YTaIr2Sb2 (010) surface (Pmn2_1, No. 31), 9.0 Å film by HSE06 hybrid DFT => calculated band gap 0.31 eV
CaIn2Ir4Sn4 (I-42m, No. 121) by SevenNet-l3i5 (machine-learned potential) => bulk modulus 101 GPa